Al8 Pd1 Pt3 [Pm-3m, no. 221] | HSE06 (remark: doubtful: it includes the strain energy of another functional's geometry) | formation energy referenced to the Fm-3m phases of PdAl2 and PtAl2 0.317 meV/atom